{"compound": "triclinic Ca₃Pt₄Zn₇", "space_group": "P1̄", "system": "cadmium substituting for zinc (next to 3 Pt and 5 Zn), 1 out of 14", "method": "r2SCAN+SOC", "remark": "doubtful: it includes the strain energy of another functional's geometry", "ΔE_sub [eV]": 0.3}
{"compound": "rhombohedral ScRu₂RhGa₄", "space_group": "R3̄m", "system": "germanium substituting for gallium (next to 6 Ga, 3 Rh, 4 Ru and 1 Sc), 1 out of 16", "method": "r²SCAN", "electronic density of states near the Fermi level (within about 0.4 eV) [states/eV per atom]": 0.311}
{"compound": "monoclinic LaSe₂(001) surface", "space_group": "P2₁/c", "system": "16.8 Å slab", "method": "GGA-PBEsol", "valence band maximum below the vacuum level [eV]": 4.6}
{"compound": "cubic Rh₃Ni", "space_group": "Pm3̄m", "system": "silver substituting for nickel, 1 out of 8", "method": "r²SCAN", "electronic density of states near the Fermi level (within about 0.4 eV) [states/eV per atom]": 1.096, "DOS spin polarization near E_F [%]": -25.12, "maximum local spin moment [μB]": 1.030}
{"compound": "Y4ScAg5", "space_group": "P4/mmm", "method": "HSE03", "computed bandgap [eV]": 0.0}
{"compound": "monoclinic Zn₇S₄Se₃", "space_group": "Cm", "system": "neutral selenium-site vacancy (site 3 of 3), cell size N_atoms = 28", "method": "DD-r2SCANH", "computed largest E_g near the Fermi energy [eV]": 2.475, "computed energy gap between occupied and unoccupied states [eV]": 2.475}
{"compound": "rhombohedral KLaSSe(112̄0) surface", "space_group": "R3m", "system": "6.5 Å slab", "method": "PET-MAD-S 1.6 (machine-learned potential)", "surface formation energy [J m-2]": 0.8}
{"compound": "monoclinic Mg₃Ga₂GeO₈", "space_group": "Cm", "system": "neutral oxygen-site vacancy (site 1 of 8), cell size N_atoms = 28", "method": "r2SCAN+rVV10", "computed largest E_g near the Fermi energy [eV]": 2.174, "computed energy gap between occupied and unoccupied states [eV]": 2.174}
{"compound": "monoclinic La₈RuIrPt₂", "space_group": "P2/m", "method": "vdW-DF-cx", "electronic density of states near the Fermi level (within about 0.4 eV) [states/eV per atom]": 0.992}
{"compound": "tetragonal Mg₄Pt₅Al", "space_group": "P4/mmm", "system": "gallium substituting for aluminum, 1 out of 4", "method": "HSE", "electronic density of states near the Fermi level (within about 0.4 eV) [states/eV per atom]": 0.202}
{"compound": "tetragonal Cs₃GeF₇", "space_group": "P4/mbm", "method": "HSE", "computed largest E_g near the Fermi energy [eV]": 6.875, "computed energy gap between occupied and unoccupied states [eV]": 6.875}
{"compound": "trigonal Ba₅Sr₂Au₂", "space_group": "P3̄m1", "system": "neutral strontium self-interstitial, supercell size: 36 atoms, reference: pure elements", "method": "r²SCAN", "remark": "doubtful: the cell, or its vacuum, may be too small for this result", "formation enthalpy [eV]": 1.3}
{"compound": "orthorhombic K₂CdSn", "space_group": "Cmcm", "system": "bismuth substituting for tin, 1 out of 8", "method": "LDA", "remark": "doubtful", "M_tot per cell [μB]": 0.000, "maximum local spin moment [μB]": 0.000}
{"compound": "hexagonal ZrZn₃(0001) surface", "space_group": "P6₃/mmc", "system": "4.3 Å slab", "method": "MS-B86bl", "computed bandgap [eV]": 0.0}
{"compound": "cubic Pd₂AuZn(110) surface", "space_group": "Fm3̄m", "system": "11.0 Å slab", "method": "HSE", "computed bandgap [eV]": 0.0}
{"compound": "hexagonal LaRh₆Ge₄", "space_group": "P6̄m2", "system": "silicon substituting for germanium (9-fold site), doped with 8.33% silicon", "method": "PBEsol+SOC", "electronic density of states near the Fermi level (within about 0.4 eV) [states/eV per atom]": 0.412}
{"compound": "tetragonal Nb₅Mo₃", "space_group": "P4/mmm", "system": "neutral interstitial carbon atom, cell size N_atoms = 32", "method": "HSE", "electronic density of states near the Fermi level (within about 0.4 eV) [states/eV per atom]": 0.676}
{"compound": "cubic NbCr₄Ga", "space_group": "F4̄3m", "system": "neutral niobium-site vacancy, cell size N_atoms = 24", "method": "MN15-L", "electronic density of states near the Fermi level (within about 0.4 eV) [states/eV per atom]": 0.777}
{"compound": "Ta2WN3", "space_group": "P3", "method": "r2SCAN+SOC", "electronic density of states near the Fermi level (within about 0.4 eV) [states/eV per atom]": 0.355}
{"compound": "tetragonal Ru₃Ir₂NiAl₂(110) surface", "space_group": "P4/mmm", "system": "9.6 Å slab", "method": "MS1", "electronic density of states near the Fermi level (within about 0.2 eV) [states/eV per atom]": 0.870}
{"compound": "KScTi2O6", "space_group": "C2/c", "system": "(001) surface, 5.9 Å film", "method": "HSE", "surface formation energy [J m-2]": 0.5}
{"compound": "monoclinic Ca₅As₄P₄", "space_group": "C2/m", "system": "neutral interstitial lithium atom, supercell size: 26 atoms, reference: pure elements", "method": "LDA", "remark": "doubtful: it includes the strain energy of another functional's geometry", "formation enthalpy [eV]": 0.0}
{"compound": "rhombohedral MnPt₂Sn₄(0001) surface", "space_group": "R3̄m", "system": "9.1 Å slab", "method": "r²SCAN", "E_vac − E_F [eV]": 4.1}
{"compound": "cubic InAs", "space_group": "F4̄3m", "system": "antimony substituting for indium, 1 out of 16", "method": "r²SCAN", "remark": "doubtful", "ΔE_sub [eV]": 2.0}
{"compound": "Sc4C2SbTe", "space_group": "P-6m2", "system": "(11-20) surface, 8.6 Å film", "method": "GGA-PBEsol", "surface formation energy [J m-2]": 1.4}
{"compound": "CrIr8", "space_group": "I4/mmm", "system": "Cu substituting for Ir (next to 1 Cr and 11 Ir), 1 in 24", "method": "GGA-PBEsol", "electronic density of states near the Fermi level (within about 0.4 eV) [states/eV per atom]": 0.878}
{"compound": "tetragonal CeAgAs₂", "space_group": "P4/nmm", "method": "HSE", "computed bandgap [eV]": 0.0}
{"compound": "tetragonal FePt₄(110) surface", "space_group": "I4/m", "system": "8.7 Å slab", "method": "GGA-PBEsol", "magnetic moment [μB/atom]": 0.8}
{"compound": "trigonal ordered Sn₀.₇₅Ge₀.₂₅S₀.₇₅Se₁.₂₅", "space_group": "P3m1", "system": "neutral selenium-site vacancy (site 3 of 5), cell size N_atoms = 48", "method": "r²SCAN", "computed energy gap between occupied and unoccupied states [eV]": 0.000}
{"compound": "tetragonal W₅Ir₄Ni", "space_group": "P4/mmm", "method": "LDA", "electronic density of states near the Fermi level (within about 0.2 eV) [states/eV per atom]": 0.569}
{"compound": "NaTl2CrCl6", "space_group": "P-3m1", "system": "(11-20) surface, 6.9 Å film", "method": "r²SCAN", "magnetic moment [μB/atom]": 0.3}
{"compound": "GeS", "system": "neutral germanium-site vacancy in a sheet, 32-atom supercell, Ge-rich conditions", "method": "optPBE-vdW", "remark": "doubtful: it includes the strain energy of another functional's geometry", "formation enthalpy [eV]": 2.1}